Formula	Symmetry	Theory	Remark	E_form [eV/atom]
ZnSnSSe	R-3m, no. 166	PBEsol	-	-0.4
LiFe2Si	Fm-3m, no. 225	r2SCAN	doubtful	0.0
NiAu2Zn	Pmmm	MACE-MPA-0 (machine-learned potential)	-	-0.1
Na2AuAs	Cmcm, no. 63	PBEsol	-	-0.5
ZrHf2S2Se4	P3m1, no. 156	r2SCAN+D3(BJ)+SOC	-	-1.7
TiSiC2	R3m	SevenNet-l3i5 (machine-learned potential)	-	-0.2
KZn2BO3Cl2	R32, no. 155	PBEsol	-	-1.9
spinel CdRh2O4	-	PBEsol	-	-0.9
WAl2	Cmcm, no. 63	HSE06	doubtful: it includes the strain energy of another functional's geometry	-0.1
BaPd2	P6/mmm	MS-B86bl	-	-0.4
SnSi3GeO9	C2, no. 5	r2SCAN	-	-2.5
Pb2Ge2STe3	R3m	r2SCAN+rVV10	-	-0.3
ZrNbAl4	F-43m, no. 216	r2SCAN	-	-0.5
Rh3In4	Cmmm, no. 65	PBEsol	-	-0.4
BaSr	P-6m2	BLYP	-	0.1
ordered La3PSe1.5S0.5	C2, no. 5	r2SCAN+D4+SOC	doubtful: it includes the strain energy of another functional's geometry	-2.2
SrSnNb2O8	C2/m, no. 12	r2SCAN	-	-2.7
CsKAuBi	Ama2, no. 40	r2SCAN+D3(BJ)	-	-0.5
VRh4	I4/m, no. 87	rMS-RPBEl	-	-0.3
Sr4GeSI2	P2/m, no. 10	PET-OMat-S (machine-learned potential)	-	-1.4
BaLaSn2Ge2	P-3m1	PBEsol	-	-0.6
Co2PdAl3	P-3m1, no. 164	vdW-DF2	-	-0.6
Pd2AgSb	Fm-3m, no. 225	GAM	-	-0.4
Ti3Ru3GeSi2	P-62m	PBEsol	-	-0.8
ordered PbSe0.25Te0.75	P4/mmm, no. 123	LDA	-	-0.4
Ba2ZrFeO6	Fm-3m, no. 225	LDA	doubtful: it includes the strain energy of another functional's geometry	-2.9
ordered YIn0.5Al0.5	Amm2, no. 38	MS1	-	-0.5
ScAu3Al2	P4/mmm, no. 123	vdW-DF-C09	-	-0.6
W5TaN6	P3m1, no. 156	LDA	-	-0.7
CaNiSn3	I4mm, no. 107	LDA	-	-0.4
K4Pd2S5O	Cm, no. 8	SevenNet-l3i5 (machine-learned potential)	-	-0.6
Sn2CuIn	P4/mmm	HSE06	doubtful: it includes the strain energy of another functional's geometry	0.2